DFT results

With r2SCAN ΔSCF on r2SCAN+rVV10 geometries, we obtain for a surface Mo atom (bonded to H and 10 Mo; level with the adsorbate-free surface's top heavy atom) beside intact adsorbed Hf(OtBu)4 on clean Mo(110) surface (θ = 0.65 nm⁻²) (remark: its lab check passed, but had no case like this) a BE(Mo 3d5/2) relative to the Fermi edge with single-line experimental calibration of 227.66 eV, a Mo 3d5/2 core-level shift with respect to the substrate line of -0.23 eV, an initial-state term of ΔEB(Mo 3d5/2) relative to the substrate line of -0.09 eV and a Mo 3d5/2 core-level shift from the substrate line (final-state part only) of -0.14 eV.